Calculated properties

HISS predicts that Ga on Al's site next to a vacancy of N in wurtzite AlN (P63mc) (net spin 0 μB at charge +1 and 1 μB at charge 0) (remark: such values missed their lab check) has a vertical transition energy for radiative electron capture, initial charge state +1 of 1.03 eV, a vertical photoionisation energy for electron release from charge state 0 of 2.89 eV, an Eem^vert (h⁺ capture, initial q = 0) of 3.72 eV and a vertical photoionization energy for hole emission from charge state +1 of 5.58 eV.